{"compound": "hexagonal MoS₂(0001)/tetragonal HfO₂(101) heterointerface", "method": "r2SCAN+rVV10 with HSE06 band edges", "valence offset (film less substrate) [eV]": 2.71, "conduction offset (film less substrate) [eV]": -2.15, "lab value": "the interface of HfO2 with MoS2: conduction band offset 1.52 eV (HfO2's edge is the higher, monolayer MoS2)"}
{"compound": "PdSe2 on WTe2", "method": "r2SCAN+rVV10 with HSE06 band edges", "remark": "this method failed a lab check: barrier for holes", "hole barrier from the lower sheet into the upper [eV]": 1.14}
{"compound": "monoclinic InB₃O₆(101̄) slab", "space_group": "#5", "method": "r²SCAN", "surface energy [J/m2]": 0.8}
{"compound": "hexagonal Ti₃V₂Ge₃(101̄2) slab", "space_group": "#193", "method": "GGA-PBEsol", "surface energy [J/m2]": 2.3}
{"compound": "I41/amd YVO4(110) on I4/mcm BaTe2(101)", "method": "r2SCAN+rVV10 with HSE06 band edges", "valence offset (film less substrate) [eV]": -3.47, "conduction offset (film less substrate) [eV]": -0.0986}
{"compound": "a-Sc₀.₉Sr₀.₁O₁.₄₅ on GaN", "method": "r²SCAN", "remark": "a learned potential made the glass", "insulator density [g/cm³]": 3.63, "insulator's optical permittivity": 3.91}
{"compound": "cubic ZnSe(110)/orthorhombic Sb₂Se₃(100) stack", "method": "r2SCAN+rVV10", "work of separation [J/m²]": 0.285, "shortest distance across [Å]": 2.64, "interface dipole [eV]": 0.834}
{"compound": "monoclinic Ga₂Se₃(010)/orthorhombic BaTiO₃(010) heterointerface", "method": "r2SCAN+rVV10 with HSE06 band edges", "valence offset (film less substrate) [eV]": 2.46, "conduction offset (film less substrate) [eV]": 1.00}
{"compound": "IrO₂(110)–1L-ZrSe₃ interface", "method": "r2SCAN+rVV10", "remark": "the sheet didn't stay whole", "unrelaxed work of separation [J/m²]": 0.968, "spacing [Å]": 2.00, "work function of the contact [eV]": 6.03, "change of vacuum level on adding the sheet [eV]": -1.11}
{"compound": "P63/mmc Ru(0001) on Fd-3m Bi2Ru2O7(111)", "method": "r2SCAN+rVV10", "work of separation [J/m²]": 2.74, "shortest distance across [Å]": 2.02, "contact potential [eV]": 1.36}
{"compound": "monoclinic Zn₂V₂O₇(110)/monoclinic ZrO₂(110) stack", "method": "r2SCAN+rVV10", "work of separation [J/m²]": 1.53, "shortest distance across [Å]": 1.90, "interface dipole [eV]": 1.67}
{"compound": "Cu2GeTe3", "space_group": "Imm2", "method": "r2SCAN+rVV10", "volume [Å³/atom]": 26}